DFT results

[HSE06 + transition-state theory with a kT/h prefactor] normal Si–Si bond in the vicinity of the Si(001)-SiO2 interface (model no. 3), 1.6 Å into the Si from interface 1, total charge 0, reaction: Si-Si + HCl → Si-Cl + H-Si (remark: one path at one site in one model; more than one step, with one saddle converged; not checked against measurements): base-10 logarithm of the zero-point-corrected forward rate in s⁻¹ at 125 °C = -5.0, base-10 logarithm of the zero-point-corrected forward rate in s⁻¹ at 400 °C = 2.6, log10(k_rev/s⁻¹) with zero-point energy correction at 125 °C = 1.4, log10(k_rev/s⁻¹) with zero-point energy correction at 400 °C = 6.3
[r2SCAN + transition-state theory with a kT/h prefactor] V_O near the SiO2/Si0.75Ge0.25(001) interface, Si0.75Ge0.25 strained to Si, 2.0 Å into the amorphous SiO2 from interface 1, total charge +1, reaction: among the atoms of Si-H-Si, a step that breaks Si-H and forms Si-Si and O-H (remark: one path at one site in one model; a more direct path may be much lower; not checked against measurements): base-10 logarithm of the zero-point-corrected forward rate in s⁻¹ at 125 °C = -20.4, base-10 logarithm of the zero-point-corrected forward rate in s⁻¹ at 400 °C = -6.6
[HISS + transition-state theory with a kT/h prefactor] missing O atom near the interface of noncrystalline SiO2 with the β-Ga2O3(-201) surface, 1.0 Å into the β-Ga2O3 from interface 1, total charge +2, reaction: H in the O vacancy + H on a nearby anion → the vacancy + H2 (remark: one path at one site in one model; not checked against measurements): base-10 logarithm of the zero-point-corrected forward rate in s⁻¹ at 125 °C = -6.5, base-10 logarithm of the zero-point-corrected forward rate in s⁻¹ at 400 °C = 1.7, log10(k_rev/s⁻¹) with zero-point energy correction at 125 °C = -5.8, log10(k_rev/s⁻¹) with zero-point energy correction at 400 °C = 2.1
[HSE06+D3(BJ) + transition-state theory with a kT/h prefactor] regular Al-Sn bond near the interface of amorphous Al2O3 on SnO(001), 0.7 Å into the SnO from interface 1, total charge 0, reaction: Al-Sn + HF → Al-F + H-Sn (remark: one path at one site in one model; may include a change elsewhere in the stack; more than one step, with one saddle converged; not checked against measurements): base-10 logarithm of the zero-point-corrected forward rate in s⁻¹ at 125 °C = -5.7, base-10 logarithm of the zero-point-corrected forward rate in s⁻¹ at 400 °C = 2.1
[RPBE + transition-state theory with a kT/h prefactor] regular Si–O bond near the interface between amorphous SiO2 and amorphous Al2O3 on top of it, 0.4 Å into the amorphous Al2O3 from interface 1, total charge 0, reaction: Si-O + HF → Si-F + H-O (remark: one path at one site in one model; an end point may not be fully relaxed; not checked against measurements): base-10 logarithm of the zero-point-corrected forward rate in s⁻¹ at 125 °C = -9.7, base-10 logarithm of the zero-point-corrected forward rate in s⁻¹ at 400 °C = -0.2, log10(k_rev/s⁻¹) with zero-point energy correction at 125 °C = 4.6, log10(k_rev/s⁻¹) with zero-point energy correction at 400 °C = 8.2